At the r²SCAN with HSE06 band edges level, a Na vacancy in KNaSmTaO5 [P4/nmm] shows an unpaired electron count at charge +3 of 2, an unpaired electron count at charge +2 of 1, an unpaired electron count at charge +1 of 0.00, an unpaired electron count at charge 0 of 1 and an unpaired electron count at charge -1 of 0.00.